Computed values

At the PET-OMat-S (machine-learned potential) level, the (100) surface plane of SnPb4S5 (#87) (4.6 Å film) shows a surface energy γ of 0.3 J/m^2. According to rVV10, ZnSn3O4 (#38) has a calculated largest gap near EF of 0.880 eV and a calculated HOMO-LUMO gap of 0.880 eV. At the r2SCAN+D3(BJ)-ATM level, the (111) surface of Nb2Ru6B (Fm-3m) (9.1 Å film) shows a DOS within ~0.2 eV of EF of 1.003 states/eV per atom. According to SevenNet-0 (machine-learned potential), Pd3Sc2Y (#123) has a lowest zone-center optical phonon frequency (negative if imaginary) of 50.67 1/cm. At the PBEsol level, the (311) surface plane of diamond cubic Si (9.8 Å film, hydrogen-capped) shows a surface energy γ relative to the bulk crystal and gas-phase H2 of 0.383 J/m^2. According to N12, a neutral Se vacancy (site 2 of 2) in Sr5SSe4 (I4/mmm) (30-atom cell) has a net spin magnetisation per cell of 0.000 μB and a largest local magnetic moment (spin contribution) of 0.000 μB. According to LDA, a 2D slab of Mo2ZrSe4Te2 (remark: doubtful) has a WF of 5.0 eV. At the PBEsol+DMFT level, SrNiH6 (R-3m) shows a calculated band-gap energy of 1.9 eV. At the r2SCAN level, the (311) surface plane of L12 AgPt3 (#221) (7.1 Å film) shows a WF of 5.2 eV. At the HSE06+D3 level, Au3TlO6 (#12) shows a calculated band-gap energy of 2.6 eV. According to HSE06, a neutral V_C center in GaSc4C2Sb (#187) (32-atom cell, from the pure elements) (remark: doubtful: it includes the strain energy of another functional's geometry) has a defect formation enthalpy ΔHf of 1.9 eV. According to PET-MAD-S 1.6 (machine-learned potential), a neutral Ir_Ga center in GaIr2Sr2Si (#99) (24-atom cell, from the pure elements) has a defect formation enthalpy ΔHf of 1.9 eV. At the r2SCAN level, a Pd_Pt center in PtB (#166) (1 in 14) shows a unit-cell edge length a of 3.067 Å, a unit-cell edge length c of 17.06 Å, an average bond length at the dopant site (4 nearest neighbors) of 2.146 Å and a relative change in volume per atom of -0.396 %. According to r2SCAN, Sn2Ge2Si3C (#6) has a DOS within ~0.4 eV of EF of 0.099 states/eV per atom and an excess enthalpy over a mechanical mixture of R3m Ge4Si3C and R3m Sn4Si3C of 27.09 meV/atom. According to r2SCAN, In3Al2N3P2 (Cm) has a unit-cell edge length a of 18.58 Å, a unit-cell parameter b of 3.610 Å and a unit-cell edge length c of 5.135 Å. According to PBEsol, the (10-10) surface of Sc3Ru2NiSn3 (P-62m) (12.8 Å film) has a surface energy γ of 1.7 J/m^2.